DFT results

Formula	Functional	Result
wurtzite-stannite Cu₂MgSiS₄(010) on a rhombohedral MgPSe₃(0001) substrate	r2SCAN+rVV10	work of separation 0.264 J/m²; shortest distance across 2.91 Å; interface dipole 0.448 eV
monoclinic niobium diarsenide (001) on a titanium disilicide (010) (Fddd) substrate	r2SCAN+rVV10	work of separation 2.67 J/m²; shortest distance across 2.44 Å; contact potential -0.373 eV
I41/amd ZrSiO4(100) on P42/mnm TiO2(110)	r2SCAN+rVV10	work of separation 0.694 J/m²; shortest distance across 2.10 Å; interface dipole -0.564 eV
R-3m KLaO2(10-14) on Pnna GeAsSe(001)	r2SCAN+rVV10	work of separation 0.358 J/m²; shortest distance across 3.29 Å; interface dipole -0.699 eV